Computed values

Crystal & Symmetry & Method & Result \\
\hline
C$_{12}$H$_{13}$NO$_{2}$ & P2$_{1}$, #4 & r2SCAN+rVV10 shifted to the HSE06 gap & n(589 nm) at 36° from the a axis 1.64; refractive index n$_{b}$ at 589 nm 1.69; refractive index n for 589 nm light polarised at 36° to the c axis 1.80 \\
CaGa$_{2}$Al & Cmcm, #63 & DFT-r2SCAN & avg. Bader charge (Ca) 1.32 e; avg. Bader charge (Ga) -0.96 e; avg. Bader charge (Al) 0.60 e \\
Hf$_{4}$Au$_{2}$CN & P$\bar{3}$m1, #164 & DFT-r2SCAN & energy width ΔE of the hyperbolic window 0.00 eV; average interband contribution to Im(ε) in the 800–2500 nm range 34 \\
K5EuTaP4 & Cc & r2SCAN+rVV10 & magnitude of e²qQ/h at the Ta site 345 MHz; Ta NQR frequency ν$_{NQR}$ (highest line) 68.2 MHz \\
MgZrAu & P$\bar{6}$2m, #189 & DFT-r2SCAN & avg. Bader charge (Mg) 1.53 e; avg. Bader charge (Zr) 1.51 e; avg. Bader charge (Au) -3.04 e \\
Ba$_{3}$CuPu$_{2}$O$_{9}$ & C2/m, #12 & r2SCAN shifted to the HSE06 gap & refractive index at 589 nm for light polarized almost perpendicular to the bc plane 2.32; refractive index n$_{b}$ at 589 nm 2.32; refractive index n for 589 nm light polarised at 6° to the c axis 2.36 \\
Ti$_{2}$PtCuGa$_{2}$ & P$\bar{6}$m2, #187 & DFT-r2SCAN & bare intraband plasma frequency ħω_p 3.76 eV; minimum Drude plasma frequency over polarization directions 3.04 eV; lowest plasmon energy 15.45 eV; percentage of solar radiation absorbed by an opaque slab 47 %; VLT (10 nm film) 25 %; energy width ΔE of the hyperbolic window 0.00 eV \\
Cs$_{3}$Pr$_{3}$NpS$_{8}$ & R$\bar{3}$m, #166 & r2SCAN+rVV10 & average volume per atom 32.9 Å³/atom \\